Within HSE06 (relaxed in HSE06), interstitial H in amorphous In-Sn-Zn oxide (In:Sn:Zn = 3:1:2) (mean over sites) (remark: a learned potential made the glass; probably too shallow; leaves out levels buried in the valence band, so may be too shallow) is found to have an occupied KS level of H measured from the conduction-band minimum, q = -1 of -1.75 eV.
Within r²SCAN, interstitial H in amorphous In-Sn-Zn oxide (In:Sn:Zn = 1:1:1) (mean over sites) (remark: a learned potential made the glass; probably too shallow; leaves out levels buried in the valence band, so may be too shallow) is found to have an occupied KS level of H measured from the conduction-band minimum, q = -1 of -0.76 eV.